{"formula": "Ni₄La₃P₄", "sg": "No. 71", "xc": "r²SCAN", "mass density [g/cm^3]": 6.76, "decomposition energy (negative if stable) [meV per atom]": 35, "cohesive energy (E_coh) [eV atom⁻¹]": 5.17, "D(EF) [per eV per atom]": 0.44}